First-principles data

Calculations on the (001) surface of rock-salt MnO (Fm-3m) (8.7 Å film) with PBEsol (remark: not the ground state) yield a nearest-neighbor distance averaged over all atoms of 2.170 angstrom, a slab thickness between the outermost nuclei of 6.732 angstrom and a closest atom–atom distance of 2.170 angstrom.
Calculations on the chalcopyrite GaCuSe2(110) surface (slab thickness = 7.9 Å) with PBEsol yield a nearest-neighbor distance averaged over all atoms of 2.362 angstrom, a slab thickness between the outermost nuclei of 6.670 angstrom and a closest atom–atom distance of 2.309 angstrom.
With PBEsol, we obtain for the Ti2CN(11-20) surface (R-3m, rhombohedral) (slab thickness = 6.0 Å) a nearest-neighbor distance averaged over all atoms of 2.000 angstrom, a slab thickness between the outermost nuclei of 4.552 angstrom and a closest atom–atom distance of 1.968 angstrom.
With PBEsol, we obtain for the (001) facet of gallium tantalum selenide GaTa4Se8 (F-43m, cubic) (slab thickness = 5.2 Å) a nearest-neighbor distance averaged over all atoms of 2.517 angstrom, a slab thickness between the outermost nuclei of 3.436 angstrom and a closest atom–atom distance of 2.458 angstrom.
Calculations on the (010) surface of InGa3AsPSb2 (Cm) (6.3 Å film) with PBEsol yield a nearest-neighbor distance averaged over all atoms of 2.473 angstrom, a slab thickness between the outermost nuclei of 4.914 angstrom and a closest atom–atom distance of 2.332 angstrom.
With PBEsol, we obtain for a (110) film of InAs (about 9 Å thick, with P for the outermost As) a nearest-neighbor distance averaged over all atoms of 2.564 angstrom, a thickness t measured between outermost atomic centres of 6.737 angstrom and a first-neighbor distance from a substitutional site to the film's host atoms of 2.548 angstrom.
Calculations on the (11-20) facet of gallium aluminum nitride GaAl3N4 (P3m1, trigonal) (slab thickness = 4.7 Å) with PBE yield a nearest-neighbor distance averaged over all atoms of 1.843 angstrom, a slab thickness between the outermost nuclei of 3.296 angstrom and a closest atom–atom distance of 1.796 angstrom.
With PBE, we obtain for the LiNbO3-type TiZnO3(11-20) surface (slab thickness = 7.7 Å) a nearest-neighbor distance averaged over all atoms of 1.857 angstrom, a slab thickness between the outermost nuclei of 7.291 angstrom and a closest atom–atom distance of 1.736 angstrom.
With PBEsol, we obtain for the CsBrF(110) surface (I4/mmm, tetragonal) (slab thickness = 9.1 Å) a nearest-neighbor distance averaged over all atoms of 2.571 angstrom, a slab thickness between the outermost nuclei of 6.253 angstrom and a closest atom–atom distance of 2.406 angstrom.
With PBEsol, we obtain for the PdSeS(010) surface (Pca21, orthorhombic) (slab thickness = 5.9 Å) a nearest-neighbor distance averaged over all atoms of 2.267 angstrom, a slab thickness between the outermost nuclei of 4.493 angstrom and a closest atom–atom distance of 2.266 angstrom.
Calculations on the β-SrSi2(110) surface (I41/amd, tetragonal) (slab thickness = 4.7 Å) with PBEsol yield a nearest-neighbor distance averaged over all atoms of 2.594 angstrom, a slab thickness between the outermost nuclei of 3.329 angstrom and a closest atom–atom distance of 2.293 angstrom.
Calculations on the (11-20) surface of Mg3O2Se (P-3m1) (5.0 Å film) with PBE yield a nearest-neighbor distance averaged over all atoms of 2.168 angstrom, a slab thickness between the outermost nuclei of 4.326 angstrom and a closest atom–atom distance of 2.009 angstrom.